Simulation summary

monoclinic sodium zirconate (C2/c, #15), on the lattice of Na2TiO3 | r²SCAN+D3(BJ) | εs 6.1